First-principles data

With r²SCAN, we obtain for Cd2HgZn2Se5 (11-20) (R3m) (6.3-Å-thick slab) an electron affinity of 4.10 eV.
With SevenNet-l3i5 (machine-learned potential), we obtain for BaCaAg2Te2F2 (P4mm) a volume of 23.7 Å³ per atom.
Calculations on As substituting for Sb in Cs2K2ZnSb2 (R-3m) (1 in 8) with DFT-LDA yield a computed widest gap near the Fermi level of 0.770 eV and a computed gap between filled and empty levels of 0.770 eV.
Calculations on the Cd_Ga defect (site 1 of 3) in In2Ga5Sb7 (I-4m2) (1-in-10 replacement) with HSE yield a computed gap between filled and empty levels of 0.000 eV.